{"compound": "non-crystalline SiO2 with 4.1 surface OH groups per square nanometer", "system": "tetrakis(dimethylamido)hafnium adsorbed on a full inhibitor layer of 2,2,6,6-tetramethyl-3,5-heptanedione (enol) (bound by Hthd + OH* → C11H19O2* + H2O; 1.4 per nm²), less one molecule per cell,, 1.45 nm² supercell, gas pressure 10 Pa", "method": "transition-state theory on rev-vdW-DF2//r2SCAN+rVV10", "remark": "not checked against measurements; one patch of a glass that a learned potential made; the slab has a lower form; with estimated vibrations", "log10(θ) at adsorption-desorption equilibrium for the intact molecule, 250 °C, reactions ignored": -10.1}
{"compound": "a-Si3N4 surface bearing 4.3 NH2 groups and 4.3 NH groups per nm²", "system": "tetrakis(dimethylamido)hafnium adsorbed on a full inhibitor layer of acetylacetone (enol) (bound by Hacac + NH2* → C5H7O2* + NH3; 3.4 per nm²), less one molecule per cell,, 1.16 nm² supercell, gas pressure 10 Pa", "method": "transition-state theory on HSE06-D3(BJ)//r2SCAN+rVV10", "remark": "not checked against measurements; one patch of a glass that a learned potential made; the slab has a lower form; with estimated vibrations", "log10(θ) at adsorption-desorption equilibrium for the intact molecule, 250 °C, reactions ignored": -11.2}
{"compound": "bare Ru(0001)", "system": "tricarbonyl(trimethylenemethane)ruthenium adsorbed on a full inhibitor layer of acetylacetone (enol) (bound by Hacac → C5H7O2* + ½ H2; 2.5 per nm²), 1.57 nm² cell, gas at 10 Pa", "method": "transition-state theory on optB88-vdW//r2SCAN+rVV10", "remark": "not checked against measurements; with estimated vibrations", "log10(θ) at adsorption-desorption equilibrium for the intact molecule, 250 °C, reactions ignored": -7.8}
{"compound": "bare tungsten(110)", "system": "1-hexene adsorbed, 1.13 nm² supercell, gas pressure 10 Pa", "method": "transition-state theory on r2SCAN+rVV10", "log10(θ) at adsorption-desorption equilibrium for the intact molecule, 250 °C, reactions ignored": 0.0}